Simulation summary

| Formula | Space group | System | Functional | Remark | Formation enthalpy [eV] |
|---|---|---|---|---|---|
| CsCuZrSe3 | Cmcm | neutral vacant Cs site, 36-atom cell, chemical potentials of the pure elements | HSE06 hybrid DFT | doubtful: it includes the strain energy of another functional's geometry | 2.8 |
| Y2AuIn8 | P4/mmm | neutral C interstitial defect, 33-atom cell, chemical potentials of the pure elements | r²SCAN+D3(BJ)-ATM | - | 2.1 |
| Ga4NPAs2 | P-4m2 | neutral N self-interstitial, 32-atom cell, chemical potentials of the pure elements | r²SCAN+D4 | - | 0.3 |
| Pb3SnSSe3 | Amm2 | neutral Se self-interstitial, 32-atom cell, chemical potentials of the pure elements | DFT-LDA | doubtful: it includes the strain energy of another functional's geometry | 0.8 |
| CaZrFe4Si4 | P4/mmm | neutral vacant Si site (4-fold site), 40-atom cell, chemical potentials of the pure elements | r2SCAN meta-GGA | doubtful: it relaxed to a cell whose proportions differ from the given one's by over 8% | 2.2 |
| SiSn | P3m1 | neutral vacant Sn site (site 4 of 4), 32-atom cell, Sn-rich growth conditions | DFT-LDA | doubtful | 3.2 |
| Sc2S | P4/nmm | neutral vacant Sc site (5-fold site), 24-atom cell, S-rich growth conditions | r2SCAN meta-GGA | - | -0.3 |
| CuCdAlS3 | Cm | neutral Cd on the Al site, 36-atom cell, chemical potentials of the pure elements | HSE06 hybrid DFT | doubtful: it includes the strain energy of another functional's geometry | 2.5 |
| Ti6GeSi2 | P31m | neutral Ti vacancy (4-fold site), 54-atom cell, from the pure elements | GGA-PBEsol | - | 2.5 |
| HfTi2C2N | P3m1 | neutral N on the C site (next to 6 Ti), 54-atom cell, chemical potentials of the pure elements | PET-MAD-S 1.6 (machine-learned potential) | - | -1.9 |
| AgCuHgSnTe4 | I-4 | neutral Hg on the Cu site, 32-atom cell, chemical potentials of the pure elements | PET-OMat-S+D3(BJ) (machine-learned potential) | - | 0.2 |
| Fe2Pd | Fd-3m | neutral Pd on the Fe site, 24-atom cell, Pd-rich growth conditions | rMS-RPBEl | doubtful: it includes the strain energy of another functional's geometry | 0.2 |
| Mg2Rh3In | Cmmm | neutral Mg on the Rh site (next to 2 In and 6 Mg), 54-atom cell, chemical potentials of the pure elements | PET-MAD-S 1.6 (machine-learned potential) | - | 0.4 |
| Ba2PdAu3Zn4 | P-4m2 | neutral vacant Au site (4-fold site), 30-atom cell, chemical potentials of the pure elements | HSE06 hybrid DFT | doubtful: it includes the strain energy of another functional's geometry | 1.0 |
| Nb2WMoSe8 | P1 | neutral vacant Nb site (site 1 of 2), 24-atom cell, chemical potentials of the pure elements | rVV10 | - | 4.4 |
| CuTi4InSe8 | I-4m2 | neutral vacant Se site (next to 1 In and 3 Ti), 28-atom cell, chemical potentials of the pure elements | r²SCAN+rVV10 | - | 2.1 |
| V2CoAl | I4/mmm | neutral vanadium on the Al site, 32-atom cell, chemical potentials of the pure elements | r²SCAN+rVV10 | - | 1.1 |
| LaCu2Sb2S2O4 | I4/mmm | neutral vacant Sb site, 44-atom cell, chemical potentials of the pure elements | rVV10 | - | 2.7 |
| 1T-PdSe2 | P-3m1 | neutral Pd vacancy, 27-atom cell, Se-rich | r2SCAN meta-GGA | doubtful: it includes the strain energy of another functional's geometry | 1.6 |
| V4GeSiN2 | P-6m2 | neutral V vacancy (site 2 of 2), 32-atom cell, from the pure elements | r²SCAN+SOC | doubtful: it includes the strain energy of another functional's geometry | 1.1 |
| MgLa2Ni4Sb3 | P-4m2 | neutral vacant Sb site (4-fold site), 30-atom cell, chemical potentials of the pure elements | TM | doubtful: it includes the strain energy of another functional's geometry | 4.4 |
| SnGe3 | I-42d | neutral vacant Sn site, 32-atom cell, Ge-rich growth conditions | r2SCAN meta-GGA | - | 3.0 |
| PtInF6 | P-1 | neutral vacant F site (site 2 of 3), 32-atom cell, chemical potentials of the pure elements | PET-MAD-S 1.6 (machine-learned potential) | - | 2.0 |
| Sr2Ag4ZnSn3 | P-4m2 | neutral vacant Ag site (site 3 of 3), 30-atom cell, chemical potentials of the pure elements | optB88-vdW | doubtful: it includes the strain energy of another functional's geometry | -0.2 |